Compound	Symmetry	Method	Result
triclinic HgSeO₂F	P-1	the Bethe-Salpeter equation (on r2SCAN's bands)	BSE binding energy of the lowest singlet exciton 1.295 eV; first bright exciton energy above S1 93 meV; first bright exciton's total oscillator strength 0.24 per nm³; oscillator strength f of the lowest-energy bright exciton, maximized over light polarization 0.7 per nm³; energy of the lowest singlet exciton relative to the lowest triplet 644.7 meV
tetragonal La₄Pt₂Au	I-42d	PBEsol, from the Fermi surface	mean free-carrier plasma frequency ωpl 1.75 eV